Calculated properties

Ta3GeSi5 (space group C2) / PBE / formation energy -0.42 eV/atom
BaCu2PAs (space group I4mm), Si_As center, 1 in 5 / PBEsol / substitution energy 0.44 eV
pyrite-type ZnSe2 (110) surface, 4.4 Å film / HSE06@PBE / ionization potential 5.84 eV
Au2O3 (010) surface (space group Fdd2), 9.6 Å film / r²SCAN / surface energy 1.42 J/m2
WMoCuAl5 (space group P4/mmm), neutral V_Cu center, 32-atom cell, from the pure elements / r²SCAN (remark: doubtful: it includes the strain energy of another functional's geometry) / formation energy 1.54 eV
In2GaAl2P5 (space group Cm), neutral Al-on-In antisite, 30-atom cell / PBEsol / mean outward shift of the defect site's first shell of neighbours -0.135 Å / largest shift of a host atom 0.150 Å
SnSi2Ge3 (space group P3m1), neutral Ge vacancy (next to 4 Si), 24-atom cell / PBE / mean outward shift of the defect site's first shell of neighbours -0.618 Å / largest shift of a host atom 2.070 Å
ordered W0.5Mo0.5Se2 (space group P-6m2), neutral Se_Mo center, 24-atom cell / HSE03 (remark: doubtful) / net spin moment of the cell 0.500 μB / largest spin moment on one atom 0.508 μB
ordered ZnS0.5Se0.5 (11-20) surface (space group R3m), 3.9 Å film / LDA / electron affinity 3.22 eV
TiPtSi2 (100) surface (space group Pmn21), 6.1 Å film / PBE / work function 4.55 eV
Ge (space group P-3m1), Si_Ge center, under -2% of biaxial strain in the (0001) plane, 1 in 36 / PET-OMat-S (machine-learned potential) / substitution energy 0.04 eV
TiMoS2Te2 (space group P3m1) / r²SCAN / calculated band gap 0.00 eV
Ag2CuSn (space group Pmn21) / PBEsol / lattice constant a 4.597 Å / lattice constant b 4.975 Å / lattice constant c 5.868 Å / density 9.848 g/cm³ / mean distance to the nearest neighbour 2.804 Å / shortest distance between two atoms 2.795 Å
TiW2 (100) surface (space group Fmmm), 4.8 Å film / PBEsol / density of states within about 0.2 eV of the Fermi level 1.115 states/eV per atom
ordered Hf0.5Ti0.5O2 (001) surface (space group P21), 5.1 Å film / PBEsol / mean distance to the nearest neighbour 1.890 Å / distance between the film's outermost nuclei 4.298 Å / shortest distance between two atoms 1.857 Å
ordered WSi1.5Ge0.5 (010) surface (space group Amm2), 9.1 Å film / PBEsol / surface energy 2.34 J/m2
Hg (space group P6/mmm), neutral O_i center, 27-atom cell / LDA / density of states within about 0.4 eV of the Fermi level 0.285 states/eV per atom
Ga2AlAsSb2, (010) surface slab, about 9 Å thick ({100} on the underlying tetragonal axes), with P for the outermost As / HSE06@PBE / ionization potential 5.00 eV
ordered Ga0.5Al0.5Sb (space group R3m), neutral Ga_Sb center (next to 3 Al and 1 Ga), 28-atom cell, from the pure elements / r²SCAN (remark: doubtful: it includes the strain energy of another functional's geometry) / formation energy 2.17 eV
Sn3ZnO4 (space group P-1), neutral Zn_Sn center (site 2 of 3), 32-atom cell, from the pure elements / PBE+D3(BJ) / formation energy 0.82 eV
NaBiSSe (100) surface (space group Pmn21), 8.4 Å film / PBE / electron affinity 3.89 eV
GeSiCSn (space group P63mc), neutral C vacancy, 32-atom cell, from the pure elements / MS2 (remark: doubtful: it includes the strain energy of another functional's geometry) / formation energy 0.13 eV
1T-SnSe2 / PBEsol+D3 / formation energy -0.37 eV/atom [expt.: formation enthalpy -125 kJ/mol (298 K)]
PdPtTeSeS2, isolated sheet / PBEsol (remark: doubtful) / energy of mixing from PdPtSe2S2 and PdPtTe2S2 as such sheets -5.401 meV/atom